First-principles data

bare Mo(110) versus amorphous SiO2 with 4.1 OH per nm², initial uptake of MoCl5 after the inhibitor trimethoxy(phenyl)silane (100 Pa; a layer with a one-molecule gap in each cell wherever it stays), precursor at 10 Pa
functional: transition-state theory on r2SCAN+rVV10 (no better than guessing on published processes)
remark: this method missed its lab check on sticking probabilities; first steps on ideal surfaces, not a film's selectivity; one patch of a glass that a learned potential made; the slab has a lower form; this approach missed its lab check on selectivity; uptake on Mo(110) may be too high; uptake on SiO2 may be too low
log10 of the uptake selectivity for Mo(110) over SiO2 (ratio of rates) at 250 °C: 1.0
log10 of the uptake selectivity for Mo(110) over SiO2 (ratio of rates) at 400 °C: 1.8
log10 of the uptake selectivity for Mo(110) over SiO2 (ratio of rates) at 550 °C: 2.2